ScSbF6 in C2/m, on the lattice of InSbF6 by DFT (PBEsol) → lowest optical-branch frequency at the BZ center (negative for an imaginary mode) 34.14 cm^-1, ⟨ε_∞⟩ 2.608, zero-frequency electronic refractive index (directional average) 1.615
KRhS2 in P-3m1 by TASK → effective mass of electrons 0.59 mₑ
GeSb2S2Te2 in R3m, +3.6% shear strain between [11-20] and [0001] by DFT-LDA → ΔE vs. the undeformed cell 3.865 meV atom⁻¹, shear stress 1.317 GPa
LaInTe2 in R3m, +1% uniaxial strain along [11-20] by DFT-LDA → ΔE vs. the undeformed cell 0.286 meV atom⁻¹, axial stress under uniaxial loading (tensile positive) 0.272 GPa
CsTiO6Cl in P312, -1.2% biaxial strain in the (0001) plane by DFT (PBEsol) → lowest optical-branch frequency at the BZ center (negative for an imaginary mode) -40.24 cm^-1, ⟨ε_∞⟩ 3.966, zero-frequency electronic refractive index (directional average) 1.991, Δn (n_e − n_o) -0.446
SrRhP in P-6m2 by AM05 → E_form -0.88 eV per atom
nickel diselenide in P-3m1, -2.4% biaxial strain in the (0001) plane by rVV10 → lowest optical-branch frequency at the BZ center (negative for an imaginary mode) 120.9 cm^-1
Ba6GeO8 in Fm-3m by DFT (PBEsol) (remark: doubtful) → ⟨ε_∞⟩ 4.177, zero-frequency electronic refractive index (directional average) 2.044